With r2SCAN+rVV10, we obtain for Ba4Np3S10 [I4/mmm] a formation energy relative to the convex hull of 68 meV/atom, an E_coh per atom of 5.33 eV/atom, a density ρ of 5.29 g/cm³ and a formation enthalpy with spin-orbit coupling of -2.124 eV/atom.
Calculations on monoclinic ScTi₂TaN₄ [P2/m] with r²SCAN yield an ε″ (interband, 3 eV) of 2.0 and an ε″ (interband, 5 eV) of 5.1.
Calculations on orthorhombic Sc₂Rh₃Au₃ [Pmmm] with r²SCAN yield a reflectance at 450 nm of 61 %, a reflectance at 550 nm of 62 %, a reflectance at 633 nm of 60 % and a reflectance at 650 nm of 59 %.
With r²SCAN, we obtain for orthorhombic HfZr₂N [Immm] a hyperbolic window width of 0.16 eV and a ⟨ε2^inter⟩ (800–2500 nm) of 27.
Calculations on monoclinic RbLiZrS₃ [P2₁/m] with HSE yield a computed Eg of 2.43 eV.
Calculations on YCu8Ga4 [I4/mmm] with r²SCAN yield a volume of 13.8 A^3/atom.
Calculations on hexagonal Hf₃Zr₂Pt₃ [P6₃/mcm] with r²SCAN yield a mean Bader atomic volume of hafnium of 16.1 Å³, a mean Bader atomic volume of zirconium of 13.5 Å³ and a mean Bader atomic volume of platinum of 26.8 Å³.
Calculations on tetragonal Sr₂Pd₄CuSb₃ [P-4m2] with r²SCAN yield a Sr 4d partial density of states at the Fermi level per eV per Sr atom of 0.40, a Pd 4d partial density of states at the Fermi level per eV per Pd atom of 0.33, a Cu 3d partial density of states at the Fermi level per eV per Cu atom of 0.12, a Sb 5s partial density of states at the Fermi level per eV per Sb atom of 0.042 and a Sb 5p partial density of states at the Fermi level per eV per Sb atom of 0.57.
Calculations on monoclinic Sr₃Ag₂Zn₄ [C2/m] with r²SCAN yield a 46 component of the elastic stiffness tensor in Voigt notation of 1.9 GPa.
Calculations on triclinic vanadium(IV) oxyfluoride [P1] with HSE yield a largest sphere-integrated V moment magnitude of 0.79 μ_B and a largest sphere-integrated O moment magnitude of 0.13 μ_B.
Calculations on the 121Sb Mössbauer spectrum of Ag5HgSbO6 [P-31c] with r²SCAN yield a Sb isomer shift δ (vs. InSb) of 7.17 mm/s, a quadrupole coupling eQV_zz at the Sb site of 0.29 mm/s, an EFG Vzz (Sb) of -0.65 ×10²¹ V/m² and a quadrupole asymmetry parameter for antimony of 0.00.
With r²SCAN, we obtain for triclinic CaMg₇Si₈O₂₄ [P1] a density of states effective mass for electrons of 0.45 m₀, a Nc at 300 K of 7.6e+18 per cm³, an energy distance from the lowest conduction band to the next of 1.68 eV, an effective mass of holes of 9.9 m₀, a hole density-of-states effective mass of 7.5 m₀ and a Nv at 300 K of 5.1e+20 per cm³.
With r²SCAN, we obtain for tetragonal Co₂NiPt₉ [P4/mmm] a shortest Co–Pt distance of 2.72 angstrom, a shortest Ni–Pt distance of 2.73 angstrom and a dNN(Pt–Pt) of 2.73 angstrom.
Calculations on orthorhombic Hf₂Cr₄Ge₅ [Ibam] with r²SCAN yield a Ge 4p orbital occupancy per atom of 3.0 and an occupied Ge 4p band centre relative to EF of -3.82 eV.
Calculations on KO3 [I4/mcm] with r2SCAN shifted to the HSE06 gap yield a photon energy at which the direct absorption coefficient reaches 1 μm⁻¹ of 3.38 eV, a computed E_onset − Eg of 0.02 eV, a photon energy at which the direct absorption coefficient reaches 10 μm⁻¹ of 3.42 eV, a direct absorption coefficient at 589 nm of 0.00 per μm and an ideal solar cell efficiency for a 0.5 μm thick absorber with direct absorption only of 1.0 %.
With r²SCAN, we obtain for tetragonal TaNb₂Mn [P4/mmm] a mean atoms-in-molecules (AIM) charge on Ta of -0.11 e, a mean atoms-in-molecules (AIM) charge on Nb of 0.27 e and a mean atoms-in-molecules (AIM) charge on Mn of -0.42 e.
With r²SCAN, we obtain for tetragonal Ti₅Ni₄Ir [P4/mmm] a net magnetic moment μ of 0.00 μ_B/atom.
With r²SCAN, we obtain for rhombohedral La₅Mn₂B₆ [R-3m] a normalized volume derivative of the magnetic moment, (V/M)(dM/dV) of 1.49 and a bulk modulus B of 51.1 GPa.
Calculations on Ba6Hf5S16 [I4/mmm] with r2SCAN+rVV10 shifted to the HSE06 gap yield a computed E_onset − Eg of 0.63 eV, a photon energy at which the direct absorption coefficient reaches 10 μm⁻¹ of 2.51 eV, a direct absorption coefficient at 589 nm of 1.3 per μm and an ideal solar cell efficiency for a 0.5 μm thick absorber with direct absorption only of 14.5 %.
With r²SCAN, we obtain for tetragonal Ca₂YInO [P4/mmm] a colour parameter L* of 73, an a* coordinate in CIELAB color space of 0.00, a CIELAB yellow-blue coordinate b* of -1 and a CIELAB chroma of 1.
With r2SCAN+rVV10, we obtain for monoclinic LiCeCl₅ [C2/c] a Ce 5d orbital occupancy per atom of 1.9, a Ce 4f orbital occupancy per atom of 1.0, a band center ε_4f − E_VBM of occupied Ce states of -0.73 eV, a Cl 3p orbital occupancy per atom of 5.4 and a band center ε_3p − E_VBM of occupied Cl states of -1.08 eV.
Calculations on BaTe3S6 [Cmc21] with r2SCAN+rVV10 yield an a-axis electron effective mass of 0.38 m₀, an effective mass of electrons along the crystallographic c axis of 0.50 m₀ and an electron effective mass along b of 1.8 m₀.
Calculations on hexagonal SmPtP [P-6m2] with r²SCAN yield a colour parameter L* of 70, an a* coordinate in CIELAB color space of 0.00, a CIELAB yellow-blue coordinate b* of 9 and a CIELAB chroma of 9.
With r²SCAN, we obtain for tetragonal ordered Hf₁.₅Zr₀.₅Ru [P4/mmm] a Fermi-level density of states g(EF) in the presence of SOC of 0.60 per eV per atom and an E_coh (SOC) of 6.53 eV/atom.
With r²SCAN, we obtain for Ni4GaGe [Pmc21] an ε″ (interband, 3 eV) of 9.2 and an ε″ (interband, 5 eV) of 10.
With r²SCAN, we obtain for orthorhombic ScVSi [Pnma] a DOS at EF of 0.054 per eV per atom.
Calculations on monoclinic Ag₅Mn₂F₁₂ [C2/m] with r2SCAN+U yield a density of states effective mass for electrons of 7.1 m₀, a Nc at 300 K of 4.7e+20 per cm³, an energy separation to the next conduction band of the same spin of 0.29 eV, an energy of the opposite-spin conduction band minimum above the CBM of 1.62 eV, an effective mass of holes of 2.7 m₀ and a hole density-of-states effective mass of 2.8 m₀.
Calculations on orthorhombic Pt₃Cu₅ [Cmmm] with r²SCAN yield a DOS at EF of 0.45 per eV per atom.
With r²SCAN, we obtain for orthorhombic Rb₂PbO₃ [Pnma] a pressure derivative of the band gap of 50.2 meV/GPa, a computed bandgap volume deformation potential αV of -2.16 eV, a computed change in the smallest direct energy gap per unit volumetric strain of -2.22 eV and a bulk modulus B of 43.0 GPa.
With r2SCAN+rVV10, we obtain for monoclinic CsLiSnS₂ [C2/m] a band center ε_3p − E_VBM of occupied S states of -2.16 eV.
With r2SCAN+rVV10 shifted to the HSE06 gap, we obtain for monoclinic SrCuSbTe₃ [P2₁/m] a refractive index at 589 nm in a direction 26° from the a axis of 4.24, a RI at 589 nm (along b) of 4.49 and a 589 nm refractive index for polarization 38° off the c-axis of 5.16.
Calculations on Ca2MgBi2 [Ibam] with r2SCAN+rVV10 yield a computed Eg of 1.08 eV.